DFT results

Au8Sn2Si (C2/m) by r²SCAN → resistivity times mean free path along worst axis 16.3 ×10⁻¹⁶ Ω m²
AgAu₅Zn (P4/mmm, #123) by r²SCAN → resistivity times mean free path along worst axis 12.3 ×10⁻¹⁶ Ω m²
KAgCrBr₆ (P312, #149) by r²SCAN+U+rVV10 → resistivity times mean free path along worst axis 115 ×10⁻¹⁶ Ω m², spin polarisation of current 100 %
Sr₄SnBi (P4/mmm, #123) by r²SCAN → resistivity times mean free path along worst axis 46.3 ×10⁻¹⁶ Ω m², spin polarisation of current 68 %
Sc₄V₂In₃N₃ (C2/c, #15) by r²SCAN → resistivity times mean free path along worst axis 877 ×10⁻¹⁶ Ω m²
Pd6GaGe (I-42m) by r²SCAN → resistivity times mean free path along worst axis 26.5 ×10⁻¹⁶ Ω m²
NbWB2 (Amm2) by r²SCAN → resistivity times mean free path along worst axis 11.8 ×10⁻¹⁶ Ω m²
MgPd₂Ga₂ (P4/mbm, #127) by r²SCAN → resistivity times mean free path along worst axis 16.5 ×10⁻¹⁶ Ω m²
Mo₃Ni (Cmmm, #65) by r²SCAN → resistivity times mean free path along worst axis 8.73 ×10⁻¹⁶ Ω m², spin polarisation of current 3 %
Hf₂AlN MAX phase by r²SCAN → resistivity times mean free path along worst axis 19.2 ×10⁻¹⁶ Ω m²
Y₂Pd₃Cu₂ (C2/m, #12) by r²SCAN → resistivity times mean free path along worst axis 26.3 ×10⁻¹⁶ Ω m²
Zr₃C₂ (R3̄m, #166) by r²SCAN → resistivity times mean free path along worst axis 49.5 ×10⁻¹⁶ Ω m²